Calculated properties

Formula & Symmetry & Method & C_abs/V of a small sphere in water (400–700 nm) [μm²/μm³] & C_abs/V of a small sphere in water (700–1350 nm) [μm²/μm³] \\
\hline
orthorhombic LaAu3Sn & Cmcm & r2SCAN & 22 & 4.6 \\
tetragonal SrCo2B2 & I4/mmm & r2SCAN & 17 & 8.0 \\